Calculated properties

Task: estimate the r2SCAN result for Sc4Ga2CN in P-3m1.
Answer: volume 16.4 Å³ per atom

Task: estimate the r2SCAN+rVV10 result for Ni(H2PO2)2·6H2O in C2/c.
Answer: electron mass (normal to the ab plane) 3.2 m_e, electron mass (along b) 3.4 m_e and electron mass (along a) 4.5 m_e

Q: What does r2SCAN give for MgIrPdSn in F-43m?
A: The nearest neighbours (Ir–Sn) is 2.76 Å, the nearest neighbours (Mg–Ir) is 2.76 Å and the nearest neighbours (Mg–Pd) is 2.76 Å.

Q: What does r2SCAN give for Sc8FeGa2 in C2/m?
A: The plasma frequency is 2.06 eV, the rms Fermi velocity is 2.35 ×10⁵ m/s, the resistivity times mean free path is 28.9 ×10⁻¹⁶ Ω m², the lowest plasma frequency is 1.66 eV, the highest plasma frequency is 2.48 eV and the resistivity times mean free path along best axis is 22.0 ×10⁻¹⁶ Ω m².

Task: estimate the r2SCAN result for Na3Hg2F8 in C2/m.
Answer: formation energy -2.11 eV per atom

Q: What does r2SCAN give for Bi4Ti3O12 in Cc?
A: The mean electron effective mass is 1.40 electron masses.

Q: What does r2SCAN+rVV10 give for C16H20Cl2CuN8O6 in P-1?
A: The elastic constant (C24) is 11.0 GPa, the elastic constant (C25) is -2.7 GPa, the elastic constant (C26) is -2.1 GPa, the elastic constant (C34) is 7.8 GPa, the elastic constant (C35) is 4.1 GPa and the elastic constant (C36) is 3.9 GPa.

Q: What does r2SCAN give for Y5PdZn4 in P4/mmm?
A: The elastic constant (C11) is 112 GPa, the elastic constant (C12) is 52.0 GPa, the elastic constant (C13) is 50.1 GPa, the elastic constant (C33) is 104 GPa, the elastic constant (C44) is 41.5 GPa and the elastic constant (C66) is 45.9 GPa.

Task: estimate the r2SCAN+U result for Ba2VO(PO4)2 in C2/c.
Answer: other spins edge below the valence band top 1.33 eV and other spins edge above the conduction band bottom 0.72 eV

Q: What does r2SCAN give for RbV2SbO8 in Pnma?
A: The electrons per atom (filled shells, Sb 5p) is 1.0, the band centre from the valence band top (filled shells, Sb 5p) is -4.81 eV, the electrons per atom (filled shells, O 2p) is 4.9 and the band centre from the valence band top (filled shells, O 2p) is -1.94 eV.

Task: estimate the r2SCAN+rVV10 result for LaTh4Se5 in C2/m.
Answer: unscreened plasma energy of free electrons 4.93 eV, least unscreened plasma energy over polarisations 4.84 eV, lowest plasmon 2.62 eV, width of clear window above plasmon 0.00 eV, plasmonic quality −ε1/ε2 at 633 nm 1.7 and sunlight absorbed by an opaque piece 33 %

Task: estimate the r2SCAN result for ScFe2Pd9 in P4/mmm.
Answer: magnetisation 0.58 T and spin polarisation at Fermi level -29 %

Q: What does r2SCAN give for Sr2CuTaO6 in Fm-3m?
A: The field gradient's asymmetry (Ta) is 0.00, the quadrupole coupling size (Ta) is 19.7 MHz, the highest NQR line (Ta) is 4.21 MHz, the field gradient Vzz (O) is 6.47 ×10²¹ V/m², the field gradient's asymmetry (O) is 0.00 and the quadrupole coupling size (O) is 4.01 MHz.

Task: estimate the r2SCAN result for BaNiN in P4/mmm.
Answer: field gradient Vzz (Ba) 30.3 ×10²¹ V/m², field gradient's asymmetry (Ba) 0.00, quadrupole coupling size (Ba) 173 MHz, highest NQR line (Ba) 86.4 MHz, field gradient Vzz (Ni) -2.98 ×10²¹ V/m² and field gradient's asymmetry (Ni) 0.00

Q: What does r2SCAN give for RbH2PO4·H2O in P2_1/c?
A: The mean electron effective mass is 0.51 electron masses.

Task: estimate the r2SCAN result for Fr3GaF6 in Fm-3m.
Answer: computed band gap 6.24 eV

Task: estimate the r2SCAN result for NaDy(SO4)2·H2O in P3_121.
Answer: density 3.86 g/cm³
Experiment gives NaDy(SO4)2(H2O) (phase not stated) a density of 3.78 g/cm³ (298 K, pycnometry).

Q: What does r2SCAN give for Cs3RhF7 in P4/mbm?
A: The magnetisation is 0.052 T.

Q: What does r2SCAN+rVV10 give for Cs3Ba2NpSe6 in C2/m?
A: The mean Bader basin volume (Cs) is 40.3 Å³, the mean Bader basin volume (Ba) is 28.7 Å³, the mean Bader basin volume (Np) is 20.0 Å³ and the mean Bader basin volume (Se) is 41.3 Å³.

Task: estimate the r2SCAN+rVV10 result for stannite Cu2HgGeTe4 in I-42m.
Answer: electrons per atom (filled shells, Cu 3d) 9.8, band centre from the Fermi level (filled shells, Cu 3d) -2.54 eV, electrons per atom (filled shells, Hg 5d) 10, band centre from the Fermi level (filled shells, Hg 5d) -7.44 eV, electrons per atom (filled shells, Ge 4s) 1.5 and band centre from the Fermi level (filled shells, Ge 4s) -9.72 eV

Q: What does r2SCAN+U give for CuFeF5 in P-1?
A: The largest spin moment within a sphere is 4.07 μB.

Task: estimate the r2SCAN result for MgRh3B2 in P6/mmm.
Answer: states at the Fermi level 0.17 per eV per atom

Task: estimate the r2SCAN+U result for Cr2WF8 in P-1.
Answer: elastic constant (C24) 0.6 GPa, elastic constant (C25) 4.3 GPa, elastic constant (C26) 0.7 GPa, elastic constant (C34) -27.9 GPa, elastic constant (C35) 3.2 GPa and elastic constant (C36) 0.1 GPa

Q: What does r2SCAN give for GaCr3S6 in P3m1?
A: The magnetisation is 0.095 T and the spin polarisation at Fermi level is 98 %.